Computed values

With DFT (r2SCAN), we obtain for Al2Ti5CN2 (No. 160) a mean atomic volume of 12.6 Å³ per atom.